Calculated properties

Task: estimate the DFT (PBE) result for Hf2Nb3CN4 [Immm].
Answer: formation energy from the elements -1.35 eV/atom

Task: estimate the DFT (PBE) result for Sr2TiNbO6 [P4/mmm].
Answer: density 5.326 g/cm³, avg. NN distance rNN 2.147 Å, length of lattice vector a 4.006 Å, c-axis lattice parameter 8.005 Å and ⟨dNN⟩ (Ti site, 6-fold coordination) 1.999 Å

Q: What does PBE+rVV10L give for Sr2HfTiO6 [P4mm]?
A: The average volume per atom is 13.2 A^3/atom.

Q: What does DFT (PBE) give for MoTaAs3 [C2/m] (+1% uniaxial strain along [100])?
A: The length of lattice vector a is 13.63 Å, the b lattice parameter is 3.322 Å, the c-axis lattice parameter is 9.819 Å, the density is 9.057 g/cm³, the avg. NN distance rNN is 2.563 Å and the shortest Mo–X distance (X in the first shell) is 2.539 Å.

Q: What does HSE06@PBE give for a two-dimensional (2D) nanosheet of In8Te2Se5S (-1.5% uniaxial strain in its plane, at right angles to a shortest lattice vector)?
A: The ionization energy is 6.24 eV.

Task: estimate the DFT (PBE) result for rock-salt ZnO [Fm-3m].
Answer: electron band mass 0.16 mₑ
In experiments on ZnO (P63mc), the electron mass is 0.28 m_e (density-of-states).

Q: What does SCAN give for HfWO5 [C2] (+1.2% biaxial strain in the (100) plane) (remark: doubtful)?
A: The harmonic mean of the directional hole effective masses is 3.226 mₑ.

Task: estimate the HSEsol result for YSc2N3 [Immm].
Answer: computed Eg 0.83 eV